cubic ordered Ta0.5Nb0.5W2 [#216] was studied in SevenNet-0 (machine-learned potential), where its shear modulus (Hill average) equals 55.44 GPa, its Young's modulus (Hill average) equals 154.7 GPa, its elastic constant C11 equals 299.3 GPa, its elastic constant C12 equals 220.2 GPa, its elastic constant C44 equals 69.51 GPa and its Poisson's ratio (Hill average) equals 0.395.